DFT results

1. HfCoZn [Cmcm, No. 63]: DFT (r2SCAN) atomic volume 15 A^3/atom
2. zincblende gallium monophosphide [F-43m, No. 216]: DD-RSH-CAM theoretical energy gap 2.2 eV; vs observed: band gap 2.24 eV (p-type)